{"formula": "Ca2In2Bi3", "case": "(001)-oriented film, ~10 Å thick ({0001} of the parent hexagonal lattice), outermost In replaced by Ga", "xc": "GGA-PBEsol", "mean distance to the nearest neighbour [Å]": 3.022, "height between the outermost atoms [Å]": 7.662, "distance from a replaced site to the nearest atom of the rest of the film [Å]": 2.948}
{"formula": "(110) La3NPSb surface", "sg": "P2_1/m, monoclinic", "case": "t_film = 11.5 Å", "xc": "r²SCAN", "mean distance to the nearest neighbour [Å]": 2.599, "distance between the film's outermost nuclei [Å]": 10.90, "shortest distance between two atoms [Å]": 2.150}
{"formula": "(111) Rh3Ni surface", "sg": "Pm-3m, cubic", "case": "t_film = 8.6 Å", "xc": "GGA-PBEsol", "mean distance to the nearest neighbour [Å]": 2.588, "distance between the film's outermost nuclei [Å]": 6.382, "shortest distance between two atoms [Å]": 2.572}
{"formula": "PdAu8", "case": "(110)-oriented film, t_film ≈ 12 Å, surface ∥ parent {100}_cubic, outermost Au → Cu", "xc": "GGA-PBEsol", "mean distance to the nearest neighbour [Å]": 2.643, "height between the outermost atoms [Å]": 9.315, "distance from a replaced site to the nearest atom of the rest of the film [Å]": 2.536}
{"formula": "(001) Zr3CoSi2 surface", "sg": "Pnma, orthorhombic", "case": "t_film = 10.3 Å", "xc": "r²SCAN", "mean distance to the nearest neighbour [Å]": 2.496, "distance between the film's outermost nuclei [Å]": 8.932, "shortest distance between two atoms [Å]": 2.257}
{"formula": "(110) Ni5Ge surface", "sg": "Cmme, orthorhombic", "case": "t_film = 4.0 Å", "xc": "r²SCAN", "mean distance to the nearest neighbour [Å]": 2.412, "distance between the film's outermost nuclei [Å]": 2.256, "shortest distance between two atoms [Å]": 2.377}
{"formula": "(001) IrCo4 surface", "sg": "I4/mmm, tetragonal", "case": "t_film = 8.5 Å", "xc": "GGA-PBEsol", "mean distance to the nearest neighbour [Å]": 2.417, "distance between the film's outermost nuclei [Å]": 6.808, "shortest distance between two atoms [Å]": 2.381}
{"formula": "(001) Pd6Au5In surface", "sg": "Immm, orthorhombic", "case": "t_film = 18.7 Å", "xc": "r²SCAN", "mean distance to the nearest neighbour [Å]": 2.762, "distance between the film's outermost nuclei [Å]": 17.11, "shortest distance between two atoms [Å]": 2.709}